formula & space group & system & method & ionized donor formation energy with the Fermi level at the conduction band minimum [eV] \\
\hline
NbFeSb & F-43m & Co on Fe's site & derived from HSE06, and from a hydrogen-like model (on r²SCAN's band mass), and from the study of a defect (r²SCAN, against HSE06's band edges) & 0.32 \\